Calculated properties

Crystal	Symmetry	System	Theory	Remark	Result
an O vacancy near the interface of nitrided SiO2 on the polar faces of 4H-SiC	-	0.6 Å into the amorphous SiO2 from interface 2, the C face, (000-1), of 4H-SiC against nitrided SiO2, total charge 0, reaction: Si-C + H2O → Si-OH + H-C	r2SCAN meta-GGA	one path at one site in one model; an end point may not be fully relaxed; may include a change elsewhere in the stack; not checked against measurements	E_TS − E_FS 1.99 eV
single Au adatom at a close-packed step on the W(110) surface	-	-	RPBE	-	E_step − E_terrace (adatom at the lower step edge) -0.170 eV
gaseous CdMe	-	name: methylcadmium	G0W0@ωB97X-D3(BJ)//ωB97X-D3(BJ)	not checked against measurements	negative of the energy of occupied level 1 relative to vacuum, counted from the highest, degenerate levels grouped 7.0 eV; negative of the energy of occupied level 2 relative to vacuum, counted from the highest, degenerate levels grouped 9.5 eV; negative of the energy of occupied level 3 relative to vacuum, counted from the highest, degenerate levels grouped 10.5 eV; negative of the energy of occupied level 4 relative to vacuum, counted from the highest, degenerate levels grouped 13.7 eV; negative of the energy of occupied level 5 relative to vacuum, counted from the highest, degenerate levels grouped 17.4 eV; negative of the energy of occupied level 6 relative to vacuum, counted from the highest, degenerate levels grouped 17.6 eV
amorphous In-Ga-Zn oxide (In:Ga:Zn = 1:1:4)	-	O atom (bonded to 1 In, 1 Ga and 2 Zn; 3.79 Å from the defect) at an O vacancy holding two H (charge +2; as one H on metal and a hydroxyl; the missing O was bonded to 2 In and 2 Zn; nearest metals In at 1.9 Å, Zn at 2.1 Å, Zn at 2.2 Å, Ga at 3.1 Å and In at 3.2 Å)	HSE06 on r2SCAN geometries	such values missed their lab check; a learned potential made the glass	NQCC C_Q for ¹⁷O 3.26 MHz
alpha-gallium mononitride	-	B_Ga-Zn_Ga complex, in its lowest form at each charge	DD-r2SCAN	not checked against measurements	V_rel (q = 0) -4.7 Å3; slope of the defect formation energy versus biaxial strain in the (001) plane (tensile positive) for charge state 0 42 meV/%; minimum ∂E_form/∂ε over orientations, uniaxial tension along [100] with lateral relaxation, charge state 0 -9 meV/%; rate of change of the formation energy with uniaxial-stress tensile strain along [100], q = 0, highest value over orientations 53 meV/%
hydrogen-passivated Si(100)-2×1 surface with one H bonded to each dimer Si atom	-	reaction Si-H* + InMe2(dmp) → Si-InMe(dmp)* + CH4 (ligand exchange on a hydrogen-ended surface; dmp = 3-dimethylaminopropyl), 1.18 nm² cell	transition-state theory on HSE06-D3(BJ)//r2SCAN+rVV10 with a ωB97M-V cluster correction	not checked against measurements	base-10 logarithm of the forward reaction rate constant (s⁻¹) from the adsorbed complex at 100 °C -8.2; base-10 logarithm of the forward reaction rate constant (s⁻¹) from the adsorbed complex at 200 °C -3.7; base-10 logarithm of the forward reaction rate constant (s⁻¹) from the adsorbed complex at 300 °C -0.8; base-10 logarithm of the forward reaction rate constant (s⁻¹) from the adsorbed complex at 400 °C 1.2
HfO2	Pca21	N on O's site, charge +3, at a 3-fold site of O, C1 symmetry, local vibrational mode: the 2nd highest of 2, an asymmetric O-N-Hf stretch	r2SCAN meta-GGA	its lab check passed, but had no case like this; may lie within the host's longitudinal optical band	change in harmonic vibrational frequency on ¹⁵N labelling of the ¹⁴N atom of the defect -16.5 1/cm; harmonic isotopic shift on replacing ¹⁶O with ¹⁸O at a site 1.46 Å from the defect's N -12.1 1/cm
the gas-phase dissociative electron attachment e⁻ + Cu(nacnac)(NCMe) → Cu(NCMe) + nacnac⁻	-	NCMe: acetonitrile, nacnac: N,N'-dimethyl-2,4-pentanediiminato	r2SCAN-D4//ωB97X-D3(BJ)	not checked against measurements	thermochemical threshold E_th(0 K) 2.65 eV
aqueous cleavage of the Si-O bond of Si-OH at a corner of the cube Si8O12, whose other corners bear H (a cluster model of SiO2) by acid hydrolysis with H3O⁺	-	3 further explicit waters, etchant at 1 mol/L, associative path	ωB97M-V/SMD//B3LYP-D4	this method missed its lab check; the change with temperature is unreliable; probably too high, as the hydronium must stay beside the bond	activation free energy at 80 °C (largest rise from the reactants or any earlier minimum) 102.6 kJ mol⁻¹; log10 of the reaction rate per bond in 1/s from the Eyring equation at 80 °C with 1 M etchant -2.3; activation free energy at 160 °C (largest rise from the reactants or any earlier minimum) 118.3 kJ mol⁻¹; log10 of the reaction rate per bond in 1/s from the Eyring equation at 160 °C with 1 M etchant -1.3
*Mo(PF₃)₅ → *Mo(PF₃)₄ + *PF₃ on β-Mo₂N(001) (Mo/N-terminated)	-	-	optB88-vdW//rev-vdW-DF2	this method puts whole depositions too far uphill	reaction energy at infinite separation of the adsorbed species -1.18 eV
reaction HI* → H* + I* on Al/Cu-terminated θ-CuAl2(101)	-	-	harmonic transition-state theory on optB88-vdW//rev-vdW-DF2	the same calculation in rev-vdW-DF2 missed its lab check on barriers; the saddle is mainly another motion than the bond's breaking	lg(k_fwd/s⁻¹) at 200 °C 12.3; lg(k_fwd/s⁻¹) at 300 °C 12.4; lg(k_fwd/s⁻¹) at 400 °C 12.5; 300 °C reverse rate constant per site at unit coverages, log10(k/s⁻¹) -1.2; log10 of the fraction of gas-phase collisions with the surface that lead to reaction at 300 °C -0.1
rearranged form of hydroxylated tetragonal SrTiO3(001), SrO-ended, with OH that bridge two Sr and lattice OH, after adsorbing 6.6 HF per nm²	-	removal of one surface atom as SrF2(g), 1.21 nm² cell	rev-vdW-DF2//r2SCAN+rVV10	not checked against measurements; a rebuilt layer, which a real surface needn't reach; an upper bound	E_removal (easiest site found, any ligands from the surface) 4.13 eV
shorted MFM stack of IrAl(110)/o-ZrO₂(001) (Pca21)/IrAl(110)	-	8 cation planes thick, CsCl-type IrAl strained to fit the film, abrupt single-domain model, polarization counted from cubic fluorite	TASK on r2SCAN+rVV10 geometries	the same calculation in r2SCAN+rVV10 missed its lab check; includes any change in the interface's bonding	change in electron barrier height on polarisation reversal (pointing away from the electrode minus towards it) -0.41 eV
single Pb atom on freestanding 1T-TiS₂ monolayer with two S vacancies at nearest sites on opposite faces	-	-	r2SCAN+rVV10	this method missed its lab check; the empty opening is metastable	binding energy at the most stable site, relative to the free atom (positive = bound) 2.97 eV; energy of the transition state for crossing the sheet, with the free atom as zero -1.38 eV; adsorption energy at the most stable site relative to bulk Pb, negative if more stable than the bulk 0.13 eV; energy of the penetration transition state referenced to bulk Pb 1.72 eV; lowest-energy-site energy with respect to an adatom on the pristine monolayer 0.32 eV; transition-state energy for passing through the sheet, relative to an adatom on the pristine sheet 1.91 eV
HfO₂ in the tetragonal P42/nmc phase with 3.12% strontium and 3.12% tungsten substitution on the cation sublattice	-	stress-free, one quasi-random Hf30SrWO64 cell	DFT-LDA	not checked against measurements; the tetragonal cell is distorted, and is tetragonal only on average	mean optical dielectric constant 5.25
o-phase Hf₀.₅Zr₀.₅O₂(100) on an amorphous SiO₂ layer	-	added Al atom (bonded to 4 O at 1.76 to 1.89 Å; 1.6 Å into the orthorhombic Hf0.5Zr0.5O2 from the interface) at an O vacancy with 2 Al in place of Hf and Zr beside it (charge +2; 1.2 Å into the orthorhombic Hf0.5Zr0.5O2 from the interface) in a stack	PBEsol ΔSCF on HSE06 geometries	atoms' shifts narrowly missed their lab check; one small model of the interface; the alloy is an ordered stand-in	core-level Al 2p binding energy (from the valence band maximum of orthorhombic Hf0.5Zr0.5O2, calibrated to one measured line) 73.26 eV
Co(tmeda)Cl₂ + NH₂ → Co(CH₃N(CH₃)CH₂CHN(CH₃)CH₃)Cl₂ + NH₃ in the gas phase	-	tmeda: tetramethylethylenediamine	ωB97X-D3(BJ)	spin-contaminated	entropy change from separated reactants to the triplet-path TS at 298 K and 1 bar -148.4 J/(mol K); vibrational zero-point energy of the triplet transition state relative to that of the isolated reactants 1.9 kJ mol⁻¹
TaC	Fm-3m	interstitial Ar, most stable site, Ar taken from Ar gas	r2SCAN+rVV10 on rescaled r2SCAN geometries	not checked against measurements; the small cell strains the interstitial, raising its energy	heat of solution without zero-point correction 14.11 eV; solution energy with zero-point vibrational energy (ZPVE) evaluated at the r2SCAN level 14.16 eV
an extra Ir atom in amorphous HfAl2O5	-	charge -1, Fermi level at mid-gap, mean over cells' lowest sites	PBEsol on r2SCAN geometries	not checked against measurements; a learned potential made the glass; the glass settled further in some cells	solution energy relative to bulk Ir 4.17 eV; incorporation energy relative to an isolated Ir atom -4.20 eV
amorphous SnO2	-	one H2 molecule, at one cell's lowest site, centred 2.32 Å from the nearest atom of the undisturbed glass, closest contact H to O 2.01 Å, at rest	r2SCAN+rVV10	a learned potential made the glass; for the intact gas, which may also react with the glass	highest harmonic normal-mode frequency of the gas species with the glass network fixed 4170 1/cm; 2nd highest guest harmonic frequency in the frozen-host approximation 780 1/cm; 3rd highest harmonic frequency from the guest-only partial Hessian 640 1/cm; harmonic vibrational frequency of the guest's 4th highest mode with the glass atoms frozen 580 1/cm; harmonic vibrational frequency of the guest's 5th highest mode with the glass atoms frozen 540 1/cm; harmonic vibrational frequency of the guest's 6th highest mode with the glass atoms frozen 450 1/cm
polar Pca2₁ phase of Hf₀.₅Zr₀.₅O₂ with 6.25 cat.% La and Cl on 3.12% of anion sites	-	stress-free, one quasi-random Hf15Zr15La2O62Cl2 cell, single domain, axis 1 the long one and 3 along the polarization as counted from fluorite	DFT-LDA	not checked against measurements	elastic stiffness coefficient c44 (Voigt notation) 79 GPa; elastic stiffness coefficient c55 (Voigt notation) 90 GPa; elastic stiffness coefficient c66 (Voigt notation) 122 GPa
CH₃/NiAl(100) (Al-terminated)	-	-	detailed balance with unit sticking on optB88-vdW//rev-vdW-DF2	the same calculation in rev-vdW-DF2 missed its lab check on binding energies	log10(k_des/s⁻¹) at 200 °C -12.2; log10(k_des/s⁻¹) at 300 °C -7.4; log10(k_des/s⁻¹) at 400 °C -4.1
polar orthorhombic (Pca21) Hf₀.₅Zr₀.₅O₂ with Ga on 3.12% of the cation sites and P on 3.12% of the cation sites	-	stress-free, one quasi-random Hf15Zr15GaPO64 cell, single domain, axis 1 the long one and 3 along the polarization as counted from fluorite	r2SCAN meta-GGA	not checked against measurements	elastic stiffness coefficient c11 (Voigt notation) 296 GPa; elastic stiffness coefficient c22 (Voigt notation) 360 GPa; elastic stiffness coefficient c33 (Voigt notation) 366 GPa; elastic stiffness coefficient c23 (Voigt notation) 128 GPa; elastic stiffness coefficient c13 (Voigt notation) 94 GPa; elastic stiffness coefficient c12 (Voigt notation) 113 GPa
Si2N2O	Cmc21	F on O's site next to O on N's site, charge +1, spin 1/2, about C1 symmetry, nucleus: O with 3 Si at 1.72 to 1.86 Å, part of the defect, 1.86 Å from the atom with the most spin	PBEsol on HSE06 geometries	this charge is never the stable one	a_iso(¹⁷O) -168 MHz; ¹⁷O dipolar hyperfine coupling T (A∥ = a_iso + 2T) -12.7 MHz; electric quadrupole interaction constant eQV_zz/h of O-17 5.66 MHz; ∫(ρ↑ − ρ↓) dV over the atom's Voronoi cell 0.108 electrons
non-crystalline In–Ga–Zn oxide with [In]:[Ga]:[Zn] = 2:3:1	-	O atom (bonded to 3 In and 1 Zn; 3.93 Å from the defect) at an O vacancy holding one H (charge +1; as H on metal; the missing O was bonded to 1 In, 1 Ga and 1 Zn; nearest metals In at 1.7 Å, Zn at 2.1 Å, Ga at 2.4 Å, In at 3.2 Å and In at 3.4 Å)	r2SCAN meta-GGA	such values missed their lab check; a learned potential made the glass; includes a lasting rearrangement of the glass	NQCC C_Q for ¹⁷O -3.96 MHz; quadrupolar asymmetry 0.46
organosilicate glass (SiCOH) in porous form (methyl:Si = 2:3, cell formula Si₂₇C₁₈O₄₅H₅₄)	-	reaction Si-CH3 + H2S → Si-SH + CH4 of one molecule with one Si-CH3 bond, at one 1.84 Å bond picked as typical, with the attacked Si bonded to O at 1.62, O at 1.62, O at 1.64 and C at 1.84 Å, and the leaving C to H at 1.09, H at 1.09, H at 1.09 and Si at 1.84 Å at angles of 111°, 111° and 111° to the bond	rev-vdW-DF2 on r2SCAN+rVV10 geometries	barely checked against measurements; the glass is a bond-switching model; probably about 0.2 eV too low, to judge by coupled cluster on molecules	TS energy (relative to the isolated molecule and bare glass) 2.21 eV; activation energy relative to the molecule's lowest-energy state next to the bond 2.51 eV
amorphous indium gallium oxide with an atomic In:Ga ratio of 1:1	-	O atom (bonded to 1 In and 2 Ga; 3.07 Å from the defect) (the higher in coupling of 2 such) at interstitial H (charge -1; as H on metal; nearest metals Ga at 1.5 Å, In at 2.3 Å, Ga at 3.2 Å, In at 3.3 Å and Ga at 3.3 Å)	LAK on r2SCAN geometries	such values missed their lab check; a learned potential made the glass; usually not the lowest form at this charge	NQCC C_Q for ¹⁷O 4.78 MHz
bixbyite indium sesquioxide	-	Mg_In-Zn_In complex, in its lowest form at each charge	r2SCAN meta-GGA	not checked against measurements	algebraically smallest eigenvalue of P_ij, the elastic dipole tensor, in the 0 charge state (positive if the crystal expands) -12.3 eV; P_2 (q = 0), elastic dipole tensor eigenvalue with P_1 ≤ P_2 ≤ P_3 (positive for expansion) -8.1 eV; largest principal value of the elastic dipole tensor in charge state 0 (positive for lattice expansion) -4.4 eV
zinc-blende AlAs	F-43m	Te on As's site next to a vacancy of As, in its lowest form at each charge	HSE06 hybrid DFT	the pair may not be bound; not checked against measurements	minimum principal component of the elastic dipole tensor, charge state +2, Fermi level at the valence band maximum (positive for expansion) -3.7 eV; P_2 (principal elastic dipole components ordered P_1 ≤ P_2 ≤ P_3, positive = expansive), q = +2, E_F = E_VBM 4.0 eV; highest elastic dipole principal value for the defect with charge +2, Fermi level at the top of the valence band (expansion positive) 4.8 eV
osmium monosilicide	Pm3̄m, cubic	substrate-free layer, 0.62 nm thick, parallel to the (110) plane, 3 atomic layers, 300 K, current along [1-10]	RPBE on rescaled r2SCAN geometries	not checked against measurements	ballistic-limit G/W 6.45 G₀/nm; ballistic Landauer conductance per cross-sectional area G/A 0.793 ×10¹⁵ S/m²; Sharvin conductance per unit area relative to the bulk value 1.65; bulk-normalized conductivity (CRTA, same τ as bulk) 1.02
AlI₃ adsorbate on the CoAl(110) slab with mixed Al–Co termination and a pre-existing Al adlayer of 14.3 atoms/nm²	-	0.91 nm² cell	RPBE//rev-vdW-DF2	the same calculation in rev-vdW-DF2 missed its lab check on clean surfaces; an adsorbate has partly split; it may split as it lands; a ligand has nearly left the adsorbed molecule	shift in adsorption energy vs. the clean surface (positive if weaker) 0.21 eV
bare (0001) β-Si₃N₄	-	Si atom (in H6NSi3; bonded to 2 H and N, and to N of the surface; Si-N 1.72 Å, Si-surface N 1.69 Å) of reacted trisilylamine (split into H6NSi3 (on N and Si) and 3 × H (on Si)), coverage 0.67 per nm²	r2SCAN ΔSCF on r2SCAN+rVV10 geometries	not checked against measurements; the surface is metastable, as it has a lower form; other products may be lower	Si 2p3/2 photoelectron binding-energy shift ΔE_b, taking Si bonded to 3 H and N in gaseous SiH₃(NSi₂H₆) as zero 0.73 eV; initial-state contribution to the Si 2p3/2 core-level shift relative to Si bonded to 3 H and N in gaseous SiH₃(NSi₂H₆) 2.49 eV; ΔE_FS(Si 2p3/2) vs. Si(3 H, N) in SiH₃(NSi₂H₆)(g) -1.76 eV